Computed values

| Formula | Case | Functional | Remark | out-of-plane polar displacement of cations relative to anions in cation layer 2 [Å] | out-of-plane polar displacement of cations relative to anions in cation layer 3 [Å] | out-of-plane polar displacement of cations relative to anions in cation layer 4 [Å] | out-of-plane polar displacement of cations relative to anions in cation layer 5 [Å] | out-of-plane polar displacement of cations relative to anions in cation layer 6 [Å] | out-of-plane polar displacement of cations relative to anions in cation layer 7 [Å] |
|---|---|---|---|---|---|---|---|---|---|
| ferroelectric orthorhombic (Pca2_1) Hf<sub>0.5</sub>Zr<sub>0.5</sub>O<sub>2</sub>(001) sandwiched between RuAl(110) electrodes under short-circuit conditions | 8 cation planes thick, ordered alloy, CsCl-type RuAl strained to fit the film, abrupt single-domain model, polarization counted from cubic fluorite, with 1/2 O removed and 1/2 N added for each outermost cation at its top interface, polarized away from the top interface, planes counted from the interface that the polarization points away from | r2SCAN+rVV10 | not checked against measurements | 0.28 | 0.29 | 0.29 | 0.29 | 0.29 | 0.30 |